compound, space group, system, theory, remark, result
InGaZnO4 in the amorphous phase, -, "O vacancy holding two H (charge +1; as two H on metals; the missing O was bonded to 2 In, 1 Ga and 1 Zn; nearest metals In at 2.1 Å, Zn at 2.2 Å, Ga at 2.3 Å, In at 2.7 Å and Zn at 3.1 Å)", r2SCAN, not checked against measurements; a learned potential made the glass; the structure isn't a minimum in HSE06; this form is never the stable one in HSE06, "square root of the second central moment of the full EPR spectrum due to In, Ga and H hyperfine interactions 22.7 mT; standard deviation of the full EPR spectrum due to In, Ga and H hyperfine splittings excluding the largest-contributing nucleus 16.7 mT; PR_spin (fraction of cell, ≈170 atoms) 0.038"
monoclinic hafnium oxide, "P2_1/c, no. 14", "substitutional iridium on the hafnium site, net spin 0 μB at charge +1 and 1 μB at charge 0", DD-r2SCAN, the spin is unsure; a lower electronic state was found; such values missed their lab check, emission FWHM at 0 K for electron capture in charge state +1 0.56 eV